Calculated properties

TPSS gives Ba2GaSbO6 (Fm-3m) a computed band gap Eg of 0.48 eV.